DFT results

zinc-blende GaAs, Hf_Ga defect, charge 0, spin 1/2, about D2 symmetry, nucleus: As with 4 Ga at 2.45 to 2.46 Å, 6.2 Å from the atom with the most spin, mean of 4 alike
functional: DD-PBE0 on HSE06 geometries
arsenic-75 quadrupolar coupling constant CQ: -3.21 MHz
Voronoi spin population of the atom: 0.003 electrons